First-principles data

r²SCAN ΔSCF on r²SCAN+rVV10 geometries gives an N atom (in C6H18N3Zr; bonded to 2 C and Zr; one of 3 alike) of the adsorbed product of the step Ge-H* + Zr(NMe2)4 → Ge-Zr(NMe2)3* + HNMe2 on 2×1-reconstructed Ge(100) slab with both atoms of every dimer singly H-terminated (at a coverage of 0.78/nm²) (remark: its lab check passed, but had no case like this; the product may have lower forms) a binding energy E$_b$ of the nitrogen 1s level with respect to the vacuum level of the surface without adsorbates (calibrated to one measured line) of 402.90 eV.
r²SCAN+rVV10 gives an O atom (in CH2O2; bonded to C, and to Si of the surface) of reacted HCOOH (inserted into a surface Si-Si bond) on NH$_2$/H-terminated Si(100)-(2×1) (one of each per dimer, all NH$_2$ on the same side of the dimer row) (at a coverage of 0.85/nm²) (remark: other products may be lower) a bond distance R(O–C) of 1.39 Å, a bond length between adsorbate O and surface Si of 1.67 Å and a height above the topmost non-hydrogen atom of the adsorbate-free surface of -0.5 Å.
LAK on r²SCAN geometries gives Ge (Fd-3m) with Cd on 1.56% of the Ge sites (6.8×10²⁰ cm⁻³) (periodic array of neutral dopants, at the undoped r2SCAN lattice, no spin-orbit coupling, conduction band edge taken at L) (remark: not checked against measurements) a hole Fermi energy E$_v$ − E$_F$ of the undoped host at equal hole density in the rigid-band approximation of 0.486 eV and a DOS(E$_F$) of the pristine host under equivalent rigid-band hole doping of 4.9e+21 per eV per cm³.
harmonic transition-state theory on rev-vdW-DF2 gives the decomposition of N$_2$O* to N$_2$* + O* over Ir(111) in the presence of coadsorbed cyclopentadienyl (Cp) at 1.9 nm⁻² (1.61 nm² surface supercell) (remark: this method missed its lab check on clean surfaces' barriers; the layer rearranges into a lower form than its reference; the layer has a lower arrangement that the search missed; counts from the reactant's rearranged layer; the top may be too high, as its layer is in a higher form than the reactant's) a log10(k$_1$/s⁻¹), forward step, T = 200 °C of 11.9, a log10(k$_1$/s⁻¹), forward step, T = 300 °C of 12.1 and a log10(k$_1$/s⁻¹), forward step, T = 400 °C of 12.3.
LAK ΔSCF on r²SCAN geometries predicts that an O atom (neighbours Ga at 1.83 Å (which has 4 O), Ga at 1.87 Å (4 O), In at 2.00 Å (5 O)) in amorphous 2:3:1 indium-gallium-zinc oxide (quenched structure 4, no defects) (remark: not checked against measurements; a learned potential made the glass) has a ΔE$_B$(O 1s) with respect to the pristine-film O average of 0.49 eV.
HSE06 ΔSCF gives a Ga atom (bonded to 1 H at 1.92 Å and 4 N at 1.96 to 2.02 Å; bonded to the added H; 5.8 Å into the Al0.25Ga0.75N from the interface at the metal face (0001) of Al0.25Ga0.75N) at interstitial H (charge -1; 5.1 Å into the Al0.25Ga0.75N from the interface at the metal face (0001) of Al0.25Ga0.75N) in a stack of Si3N4 on the polar faces of Al0.25Ga0.75N (remark: atoms' shifts narrowly missed their lab check; one small model of the interface) a ΔE$_B$(Ga 2p) relative to the same atom in the defect-free system of -0.67 eV.
r2SCAN gives the N$_{\mathrm{O}}$ defect in bixbyite Sc$_2$O$_3$ (overall spin moment 2 μB when the defect charge is +3, 1 μB when it is +2) (remark: one charge is never the lowest (negative U); such barriers missed their lab check, and real ones can be far lower) an electron capture barrier E$_b$ (classical, CCD, initial charge state q = +3) of 1.88 eV and a hole capture barrier E$_b$ (classical, CCD, initial charge state q = +2) of 0.11 eV.
rev-vdW-DF2 predicts that the reaction Pt(acac)2(g) + 4 chd(g) → Pt(s) + 2 Hacac(g) + 4 C6H6(g) + 3 H2(g) (Hacac: acetylacetone (enol), acac: acetylacetonate, chd: 1,3-cyclohexadiene) (remark: this method missed its lab check, putting depositions too far uphill) has an electronic energy of reaction of -2.41 eV, a ΔG$_{rxn}$ (200 °C, each gas at 1 bar) of -5.52 eV, a ΔG$_{rxn}$ (300 °C, each gas at 1 bar) of -6.03 eV and a ΔG$_{rxn}$ (400 °C, each gas at 1 bar) of -6.54 eV.
HSE06 gives interstitial H near the interface of SiO2 on Si(111) (9.0 Å into the Si from interface 2, bonded to 2 Si at charge +1, bonded to 1 Si at charge -1) (remark: one site in one model) a length of the shortest bond formed by the H atom, with Si, charge state 0 of 1.615 Å and a Hirshfeld spin population of the most spin-polarized atom, Si, charge state 0 of 0.21 μ_B.
PBEsol on HSE06 geometries gives Y on Al's site next to interstitial N in wurtzite AlN (P63mc) (charge 0, spin 1/2, about Cs symmetry, nucleus: Al with 4 N at 1.79 to 1.88 Å, 1.79 Å from the atom with the most spin, mean of 2 alike) (remark: the isotropic part lacks core polarization) an a$_{iso}$(²⁷Al) of 36.5 MHz and a b(²⁷Al) = (A$_∥$ − A$_{iso}$)/2 of 6.88 MHz.
r²SCAN with a full core hole gives the O atom (of those within 4 Å) whose 1s level changes most at an O vacancy (charge +2) in amorphous indium-gallium oxide (1:2 In:Ga) (remark: such values missed their lab check; a learned potential made the glass; some sites include a lasting rearrangement of the glass) an average shift in the center of gravity of the O K-edge absorption relative to the same atom without the defect (6 sites with 2 In and 2 Ga nearest neighbors) of -0.23 eV and an average shift in the center of gravity of the O K-edge absorption relative to the same atom without the defect (16 sites with 1 In and 2 Ga nearest neighbors) of -0.13 eV.
PBEsol gives a (001) superlattice composed of the perovskites BaTiO$_3$ and CaTiO$_3$ (1 and 1 cation planes in turn, stress-free, space group Pmm2) (remark: not checked against measurements; its symmetry isn't settled) a lowest non-acoustic phonon frequency at the gamma point (40-atom cell, LO-TO splitting omitted) of 9 cm^-1 and a highest zone-centre optical phonon frequency in the 40-atom cell without LO-TO splitting of 823 cm^-1.
r²SCAN on HSE06 geometries gives the B$_{\mathrm{N}}$–Mg$_{\mathrm{B}}$ center in h-BN (#194) (in the 0 charge state with spin 1/2, roughly C1 point symmetry, at the measured lattice) a total net spin on boron atoms of 0.69 electrons, a total net spin on magnesium atoms of 0.07 electrons and a total net spin on nitrogen atoms of 0.23 electrons.
harmonic transition-state theory on rev-vdW-DF2 predicts that the surface reaction SiHCl$_3$(a) → SiHCl$_2$(a) + Cl(a) on the Si termination of CoSi$_2$(111) in the presence of 16.1 preadsorbed Si atoms per nm² (1.12 nm² surface supercell) (remark: this method missed its lab check on clean surfaces' barriers) has a log10(k$_1$/s⁻¹), forward step, T = 200 °C of 5.9, a log10(k$_1$/s⁻¹), forward step, T = 300 °C of 7.0, a log10(k$_1$/s⁻¹), forward step, T = 400 °C of 7.8, a common logarithm of the rate constant of the back reaction in s⁻¹ per site, at 300 °C and unit coverages of -0.1 and a log10 of the reaction probability per incident gas molecule at 300 °C of -6.1.
transition-state theory with Eckart tunneling on PBE0-D3(BJ)//ωB97X-D3(BJ) predicts that the gas-phase abstraction Cu(P(CH3)3)(acac) + NH2 → Cu(CH3C(O)CHC(CH2)O)(P(CH3)3) + NH3 (acac: acetylacetonate) (remark: not checked against measurements) has a log10 k at 100 °C (high-pressure limit, k in cm³ molecule⁻¹ s⁻¹) of -14.5, a log10 k at 200 °C (high-pressure limit, k in cm³ molecule⁻¹ s⁻¹) of -14.2, a log10 k at 300 °C (high-pressure limit, k in cm³ molecule⁻¹ s⁻¹) of -14.1 and a log10 k at 400 °C (high-pressure limit, k in cm³ molecule⁻¹ s⁻¹) of -13.9.
HISS gives an O vacancy near the interface of amorphous Al2O3 on amorphous SiO2 (0.9 Å into the amorphous SiO2 from interface 1, total charge 0, reaction: Si-Si + H2O → Si-OH + H-Si) (remark: one path at one site in one model; an end point may not be fully relaxed; the path dips below its end; the products have a lower arrangement; not checked against measurements) an energy change of the reaction (products minus reactants) of 0.67 eV.
r²SCAN+rVV10 predicts that a C atom (bonded to H, 2 C and Ru; one of 7 alike) of intact adsorbed RuCp2 on pristine β-Si$_3$N$_4$(0001) (at a coverage of 0.67/nm²) (remark: the surface is metastable, as it has a lower form; partly dissociated, with a bond stretched by over 18%) has a bond distance R(C–H) of 1.08 Å, a carbon–carbon bond length of 1.43 Å, a bond distance R(C–Ru) of 2.14 Å and a height above the topmost non-hydrogen atom of the adsorbate-free surface of 2.5 Å.
PBEsol on rescaled r²SCAN geometries gives Br bound to the V vacancy in VSi$_2$ (#180) (4 V and 8 Si neighbouring Br, after migration of one Si from its own sublattice to that of V) (remark: not checked against measurements; the lowest interstitial has a host atom off its site, which may take a high barrier to reach; in the undisturbed crystal it would dissolve less, bind to vacancies much more strongly and perhaps move faster) a binding energy of interstitial bromine to the vacancy excluding ZPE (positive for attraction) of 4.22 eV and a Br–vacancy binding energy (relative to interstitial Br, positive for attraction, with r2SCAN ZPE correction) of 4.22 eV.
r²SCAN+rVV10 gives a parallel bilayer of H-WTe2 on SnS2 sliding from AbC AbA to AbC BcB stacking (site order bottom to top, uppercase = anion, coherently strained layers) (remark: not checked against measurements) an in-plane lattice parameter a of 3.594 Å, an equi-biaxial in-plane strain ε$_∥$ in SnS$_2$ of -1.66 % and a biaxial strain of the H-WTe2 layer of 1.52 %.
TASK gives Zr on Si's site near the interface of orthorhombic Hf0.5Zr0.5O2(100) on amorphous SiO2 (1.1 Å into the amorphous SiO2 from interface 1, at a site bonded to 4 O) (remark: one site in one model; a metastable level in HSE06; the same calculation in HSE06 missed its lab check) a Fermi energy, from the orthorhombic Hf$_{0.5}$Zr$_{0.5}$O$_2$ VBM, at which charge states +1 and 0 are equally stable of 0.09 eV.
rev-vdW-DF2 gives SiH3N(CH3)2 adsorbed on Ru/Si-terminated CsCl-type RuSi(110) precovered with 3.1 PF3 per nm² (0.97 nm² cell) a minimum adsorbate–surface Si–Ru distance of 2.41 Å, a minimum adsorbate–surface H–Ru distance of 1.68 Å, a maximum C-N bond length within the adsorbate of 1.47 Å, a N–Si bond length in the adsorbate of 1.74 Å and a maximum Si-H bond length within the adsorbate of 1.81 Å.
PBEsol ΔSCF on r²SCAN+rVV10 geometries gives a surface O atom (bonded to 5 Mg, and to Al of the adsorbate; 0.3 Å above the adsorbate-free surface's top heavy atom) beside intact adsorbed AlMe2(OiPr) on bare MgO (100) substrate (at a coverage of 0.71/nm²) (remark: its lab check passed, but had no case like this) a binding energy E$_b$ of the oxygen 1s level with respect to the vacuum level of the surface without adsorbates (calibrated to one measured line) of 534.95 eV and an O 1s chemical shift referenced to the substrate's own O 1s line of 0.91 eV.
rev-vdW-DF2 gives AlF2 adsorbed on Al/Ru-terminated RuAl(110) (remark: this method missed its lab check) a reaction energy of formation from solid aluminum, gaseous HF and gaseous H$_2$ of -4.10 eV.
LC-ωPBE-D3(BJ)/SMD//B3LYP-D4 gives the aqueous SiF$_3$-OSiH$_3$ + H$_2$O$_2$ reaction (Si–O cleaved, etchant O–O bond preserved, SiO$_2$ cluster model) (3 additional explicit water molecules, 1 M etchant, associative mechanism) (remark: this method missed its lab check) a Gibbs free energy barrier at 25 °C (largest rise from the reactants or any preceding minimum) of 60.9 kJ/mol and a log10 k (Eyring, per bond, k in s⁻¹, 25 °C, 1 M etchant) of 2.1.